With HSE06, we obtain for Ta₁₀W(001) (C2/m) (12.3 Å film) a work function of 3.9 eV.